1. TaNb2Au (Cmmm): DFT-r2SCAN width of hyperbolic range 0.00 eV, mean interband ε2 from 800 to 2500 nm 53
2. strontium gallium tantalate (Sr₂GaTaO₆) (I4/m, tetragonal): DFT-HSE06 theoretical band gap 5.69 eV
3. VSe2 (C2/m): r2SCAN+rVV10 interband ε2 (0.5 eV) 12, interband ε2 (0.75 eV) 9.3, interband ε2 (1 eV) 14, interband ε2 (1.25 eV) 17, interband ε2 (1.5 eV) 20, interband ε2 (2 eV) 12
4. Mg₃Au (P6₃/mmc, hexagonal): DFT-r2SCAN nearest neighbours (Mg–Au) 2.70 Å
5. LaSc2Co (C2/m): DFT-r2SCAN formation energy -0.04 eV per atom
6. HfCrRuGa (F4̄3m, cubic): DFT-r2SCAN shear modulus 95.3 GPa, Young's modulus 241 GPa, Poisson ratio 0.27, density 10.9 g/cm³, hydrostatic bulk modulus 171 GPa, universal anisotropy index 0.35
7. C₁₂H₁₀Br₂CdN₄S₄ (P2₁2₁2, orthorhombic): r2SCAN+rVV10 electron effective mass 4.20 electron masses
8. La2NiZn3Ge4 (P-4m2): DFT-r2SCAN wavelength (dip in reflectance) 410 nm, reflectance (dip in reflectance) 47 %
9. Tl₃In₃CrBr₈ (C2/m, monoclinic): r2SCAN+U+rVV10 electron effective mass 32.00 electron masses
10. Cm4VO4Se4 (C2/m): DFT-r2SCAN electron mass (along b) 9.1 m_e, electron mass (along c) 13 m_e
11. C7H9BrCuN (C2/c): r2SCAN+rVV10 electrons per atom (filled shells, N 2p) 3.4, band centre from the valence band top (filled shells, N 2p) -6.03 eV, electrons per atom (filled shells, H 1s) 0.6, band centre from the valence band top (filled shells, H 1s) -6.63 eV, electrons per atom (filled shells, Cu 3d) 9.8, band centre from the valence band top (filled shells, Cu 3d) -1.05 eV
12. Ni₂Sc₂O₇ (Fd3̄m, cubic): r2SCAN+U distance to the next valence band 0.00 eV
13. Y₄ZnS₃ (I4/mmm, tetragonal): DFT-r2SCAN field gradient Vzz (Zn) 1.65 ×10²¹ V/m², field gradient's asymmetry (Zn) 0.00, quadrupole coupling size (Zn) 4.86 MHz, highest NQR line (Zn) 1.46 MHz
14. CsBaP₃ (C2/m, monoclinic): r2SCAN+rVV10 mean Bader charge (Cs) 0.74 e, mean Bader charge (Ba) 1.33 e, mean Bader charge (P) -0.69 e
15. Cs₂PuI₅Cl (Cm, monoclinic): r2SCAN+U field gradient Vzz (Cl) 3.97 ×10²¹ V/m², field gradient's asymmetry (Cl) 0.03, quadrupole coupling size (Cl) 7.85 MHz, highest NQR line (Cl) 3.93 MHz
16. RbMnNpO₆ (P312, trigonal): DFT-r2SCAN energy above hull 102 meV/atom, cohesive energy 5.15 eV/atom, density 5.24 g/cm³, formation energy with spin-orbit coupling -2.374 eV/atom
17. MgBe₂TeO₆ (C2/c, monoclinic): r2SCAN + SOC valence spin splitting 0.00 meV, valence spin splitting coefficient α 0.00 eV Å, conduction spin splitting 0.00 meV, conduction spin splitting coefficient α 0.00 eV Å
18. (NH₄)₂Zn₅(HPO₃)₆·4H₂O (P1̄, triclinic): r2SCAN+rVV10 electrons per atom (filled shells, P 3p) 1.5, band centre from the valence band top (filled shells, P 3p) -5.10 eV, electrons per atom (filled shells, O 2p) 5.1, band centre from the valence band top (filled shells, O 2p) -2.80 eV
19. AcAuSbH (P3m1, trigonal): DFT-r2SCAN mean Bader basin volume (Ac) 25.6 Å³, mean Bader basin volume (Au) 25.4 Å³, mean Bader basin volume (Sb) 31.8 Å³, mean Bader basin volume (H) 7.2 Å³
20. AcRh₂Al₅ (Immm, orthorhombic): DFT-r2SCAN interband ε2 (0.5 eV) 55, interband ε2 (0.75 eV) 41, interband ε2 (1 eV) 36, interband ε2 (1.25 eV) 28, interband ε2 (1.5 eV) 21, interband ε2 (2 eV) 13
21. Ca₂Au₆Ge (Fm3̄m, cubic): DFT-r2SCAN reflectance (450 nm) 72 %, reflectance (550 nm) 65 %, reflectance (633 nm) 61 %, reflectance (650 nm) 61 %
22. Ti4IrAg (P4/mmm): DFT-r2SCAN wavelength (dip in reflectance) 620 nm, reflectance (dip in reflectance) 55 %
23. ZrPd₆Pt (P4/mmm, tetragonal): DFT-r2SCAN mean interband ε2 from 800 to 2500 nm 41
24. MnNi₂Pt (P4/mmm, tetragonal): DFT-r2SCAN nearest neighbours (Mn–Ni) 2.61 Å, nearest neighbours (Ni–Pt) 2.61 Å
25. HgIn4I2Br2 (C2/m): DFT-HSE06 theoretical least direct gap 0.98 eV, theoretical band gap with spin-orbit coupling 0.11 eV, theoretical least direct gap with spin-orbit coupling 0.84 eV
26. ScV₄Al₈ (I4/mmm, tetragonal): DFT-r2SCAN resistivity times mean free path along worst axis 97.9 ×10⁻¹⁶ Ω m²
27. Rb₂CdCl₂F₂ (I4/mmm, tetragonal): r2SCAN+rVV10 field gradient Vzz (Rb) 1.78 ×10²¹ V/m², field gradient's asymmetry (Rb) 0.00, quadrupole coupling size (Rb) 5.73 MHz, highest NQR line (Rb) 2.87 MHz, field gradient Vzz (Cd) -4.18 ×10²¹ V/m², field gradient's asymmetry (Cd) 0.00
28. MoNiPt₁₄ (P4/mmm, tetragonal): DFT-r2SCAN electrons per atom (filled shells, Mo 4d) 5.0, band centre from the Fermi level (filled shells, Mo 4d) -3.63 eV, electrons per atom (filled shells, Ni 3d) 8.7, band centre from the Fermi level (filled shells, Ni 3d) -2.12 eV, electrons per atom (filled shells, Pt 5d) 8.9, band centre from the Fermi level (filled shells, Pt 5d) -3.54 eV
29. BaScBSe₄ (P2₁/m, monoclinic): DFT-r2SCAN formation energy -1.41 eV per atom
30. Ca₂OClF (C2/m, monoclinic): DFT-HSE06 theoretical band gap 5.37 eV
31. ScGeTe3 (P21/m): r2SCAN+rVV10 states at the Fermi level per eV per atom of its element (Sc 3d) 0.23, states at the Fermi level per eV per atom of its element (Ge 4s) 0.28, states at the Fermi level per eV per atom of its element (Ge 4p) 0.091, states at the Fermi level per eV per atom of its element (Te 5s) 0.011, states at the Fermi level per eV per atom of its element (Te 5p) 0.57
32. aluminum orthotantalate (AlTaO₄) (Pnc2, orthorhombic): r2SCAN shifted to the HSE06 gap onset of direct absorption at 1 per μm 5.58 eV, theoretical onset above band gap 0.31 eV, onset of direct absorption at 10 per μm 5.69 eV, direct absorption at 589 nm 0.00 per μm, efficiency of an ideal solar cell 0.5 μm thick by direct absorption 0.0 %